crystal; space group; method; calculated widest DOS gap near the Fermi level EF [eV]; calculated highest occupied to lowest unoccupied eigenvalue gap [eV]
Rb₃RhH₆; #225; HSE06; 4.530; 4.530